First-principles data

At the PBEsol level, diffusion of titanium in bulk copper (remark: the same calculation in r2SCAN missed its lab check) shows a migration barrier of the pair of substitutional Ti and a vacancy on Cu sites of 0.74 eV.